Compound & Space group & Case & Functional & Remark & Mean nearest-neighbor separation [angstrom] & Film thickness (nucleus to nucleus) [angstrom] & Smallest interatomic separation [angstrom] \\
\hline
V2CoNi2Si4 & I4mm & (100) surface, 7.5 Å film & PBEsol & - & 2.289 & 6.107 & 2.123 \\
La$_3$Mn$_2$N$_5$(010) surface & Immm & film 5.6 angstroms in thickness & PBEsol & not the ground state & 2.031 & 4.004 & 1.707 \\
BaNiSi & P4/nmm & (100) surface, 10.0 Å film & r²SCAN & - & 2.553 & 8.495 & 2.206 \\
Li$_2$TlAsS$_4$(100) surface & I-42m & film 6.6 angstroms in thickness & HSE06 & - & 2.358 & 5.833 & 2.137 \\
VHfNbC$_3$(11-20) surface & P3m1 & film 6.2 angstroms in thickness & r²SCAN & - & 2.032 & 4.806 & 1.903 \\
CoSn$_8$(10-10) surface & P-62m & film 13.9 angstroms in thickness & r²SCAN & - & 2.810 & 11.73 & 2.677 \\
AgCuSb(100) surface & I4/mmm & film 6.3 angstroms in thickness & r²SCAN & - & 2.616 & 4.464 & 2.567 \\
potassium azide(11-20) surface & R-3m & film 10.3 angstroms in thickness & HSE06 & - & 1.579 & 8.251 & 1.173 \\
YSc$_3$Ni$_4$(10-10) surface & R-3m & film 3.8 angstroms in thickness & r²SCAN & - & 2.466 & 3.037 & 2.365 \\
La$_2$Fe$_2$Al$_2$C(010) surface & C2/m & film 6.3 angstroms in thickness & r²SCAN & - & 2.196 & 4.119 & 1.736 \\
CrMnIrSi & F-43m & (110) surface, 8.2 Å film & PBEsol & doubtful & 2.472 & 6.487 & 2.441 \\
YAgSSe(100) surface & P2$_1$ & film 12.5 angstroms in thickness & HSE06 & - & 2.645 & 10.97 & 2.587 \\